Calculated properties

When an In atom (neighbours O at 2.07, 2.08, 2.09, 2.23, 2.27 and 2.49 Å; nearest metal Zn at 3.05 Å; 4.7 Å from the defect) at an O vacancy (charge +1; the missing O was bonded to 1 In, 1 Ga and 2 Zn; nearest metals Ga at 1.8 Å, Zn at 2.0 Å, In at 2.3 Å, Zn at 2.6 Å and Ga at 3.5 Å) in amorphous InGaZnO4 of low density (5.53 g/cm³) is calculated with r2SCAN (remark: not checked against measurements; a learned potential made the glass; this method's Ga and In couplings were 30 to 70% too small in two measured radicals; the isotropic part lacks core polarization; this form is never the stable one in HSE06), the isotropic part of the ¹¹⁵In hyperfine tensor is 103 MHz, the ¹¹⁵In hyperfine coupling tensor principal component (smallest in magnitude) is 101 MHz, the second-strongest principal hyperfine coupling to the indium-115 nucleus is 101 MHz and the ¹¹⁵In hyperfine interaction along the principal axis of strongest coupling is 108 MHz.